r2SCAN meta-GGA predicts that Gd3YAu4 in Pmm2 has a volume of 24.3 Å³/atom.